Simulation summary

## amorphous oxide with a metal composition of In:Ga:Zn = 1:3:2, O atom (bonded to 2 Ga and 1 Zn at 1.82 to 2.08 Å), quenched, defect-free, sample ID 1
HSE06 on r2SCAN geometries results
remark: such values missed their lab check; a learned potential made the glass
¹⁷O quadrupole coupling constant (C_Q): 4.82 MHz

## low-density a-InGaZnO4 model with ρ = 4.75 g·cm⁻³, O atom (bonded to 3 Ga; 2.65 Å from the defect) at an O vacancy holding two H (charge 0; as two H on metals; the missing O was bonded to 1 Ga and 2 Zn; nearest metals Ga at 1.8 Å, Zn at 2.0 Å, Zn at 2.8 Å, In at 2.9 Å and Ga at 3.7 Å)
DFT (r2SCAN) results
remark: such values missed their lab check; a learned potential made the glass
¹⁷O quadrupole coupling constant (C_Q): 4.61 MHz
asymmetry parameter η of the electric field gradient tensor: 0.49

## amorphous indium-gallium oxide (1:1 In:Ga), O atom (bonded to 1 In and 2 Ga; to 2 In and 2 Ga without the defect; 2.83 Å from the defect) at an O vacancy (charge 0; the missing O was bonded to 2 In and 1 Ga; nearest metals Ga at 1.5 Å, In at 1.7 Å, In at 2.7 Å, Ga at 3.1 Å and Ga at 3.2 Å)
HSE06 on r2SCAN geometries results
remark: such values missed their lab check; a learned potential made the glass
¹⁷O quadrupole coupling constant (C_Q): 4.66 MHz

## amorphous Ga2O3, O atom (bonded to 2 Ga; 2.76 Å from the defect) at an O vacancy holding two H (charge 0; as two H on metals; the missing O was bonded to 4 Ga; nearest metals Ga at 1.8 Å, Ga at 2.1 Å, Ga at 2.2 Å, Ga at 2.3 Å and Ga at 3.2 Å)
HSE06 on r2SCAN geometries results
remark: such values missed their lab check; a learned potential made the glass
¹⁷O quadrupole coupling constant (C_Q): -6.13 MHz

## amorphous oxide with a metal composition of In:Ga:Zn = 3:1:2, O atom (bonded to 3 In and 1 Zn; 2.26 Å from the defect) at interstitial H (charge -1; as a hydroxyl; nearest metals Zn at 2.3 Å, In at 2.4 Å, In at 2.7 Å, In at 2.8 Å and In at 3.0 Å)
DFT (r2SCAN) results
remark: such values missed their lab check; a learned potential made the glass; metals trap two of the electrons, and in HSE06 such forms are almost never as stable as charge +1; includes a lasting rearrangement of the glass
¹⁷O quadrupole coupling constant (C_Q): 1.13 MHz
asymmetry parameter η of the electric field gradient tensor: 0.84

## amorphous indium-zinc oxide (1:5 In:Zn), O atom (bonded to 2 In and 1 Zn; 3.14 Å from the defect) at an O vacancy holding two H (charge +2; as one H on metal and a hydroxyl; the missing O was bonded to 3 In; nearest metals In at 2.1 Å, In at 2.2 Å, In at 2.9 Å, Zn at 3.5 Å and In at 3.6 Å)
LAK on r2SCAN geometries results
remark: such values missed their lab check; a learned potential made the glass
¹⁷O quadrupole coupling constant (C_Q): 4.85 MHz

## amorphous oxide with a metal composition of In:Ga:Zn = 2:1:1, O atom (bonded to 2 Ga and 1 Zn; 2.72 Å from the defect) at an O vacancy holding one H (charge +1; as H on metal; the missing O was bonded to 2 In and 2 Zn; nearest metals Zn at 1.8 Å, Zn at 2.0 Å, In at 2.3 Å, In at 2.6 Å and Ga at 3.4 Å)
DFT (r2SCAN) results
remark: such values missed their lab check; a learned potential made the glass
¹⁷O quadrupole coupling constant (C_Q): 4.28 MHz
asymmetry parameter η of the electric field gradient tensor: 0.76

## amorphous In-Ga-Zn oxide (In:Ga:Zn = 4:2:3), O atom (bonded to 1 In, 1 Ga and 2 Zn at 1.87 to 2.20 Å), defect-free, quenched sample 4
DFT (r2SCAN) results
remark: such values missed their lab check; a learned potential made the glass; the sign means little, as η is near 1
¹⁷O quadrupole coupling constant (C_Q): -2.13 MHz
asymmetry parameter η of the electric field gradient tensor: 0.98

## amorphous oxide with a metal composition of In:Ga:Zn = 10:1:1, O atom (bonded to 3 In; 3.22 Å from the defect) at an O vacancy holding one H (charge +1; as H on metal; the missing O was bonded to 3 In and 1 Zn; nearest metals In at 2.1 Å, In at 2.2 Å, Zn at 2.4 Å, In at 2.8 Å and In at 3.4 Å)
LAK on r2SCAN geometries results
remark: such values missed their lab check; a learned potential made the glass
¹⁷O quadrupole coupling constant (C_Q): -3.08 MHz

## amorphous gallium-zinc oxide (5:1 Ga:Zn), O atom (neighbours Ga at 1.85 Å (which has 4 O), Ga at 1.87 Å (4 O), Ga at 2.03 Å (4 O); 2.97 Å from the defect) at an O vacancy (charge +2; the missing O was bonded to 3 Ga and 1 Zn; nearest metals Ga at 1.9 Å, Zn at 2.4 Å, Ga at 2.4 Å, Ga at 2.5 Å and Ga at 3.2 Å)
HSE06 on r2SCAN geometries results
remark: such values missed their lab check; a learned potential made the glass
¹⁷O quadrupole coupling constant (C_Q): 5.80 MHz
asymmetry parameter η of the electric field gradient tensor: 0.07

## amorphous oxide with a metal composition of In:Ga:Zn = 2:1:2, O atom (bonded to 3 In; 3.22 Å from the defect) at interstitial H (charge +1; as a hydroxyl; nearest metals Ga at 2.3 Å, Ga at 2.3 Å, Zn at 2.7 Å, In at 2.8 Å and Zn at 3.0 Å)
HSE06 on r2SCAN geometries results
remark: such values missed their lab check; a learned potential made the glass; the sign means little, as η is near 1
¹⁷O quadrupole coupling constant (C_Q): 4.29 MHz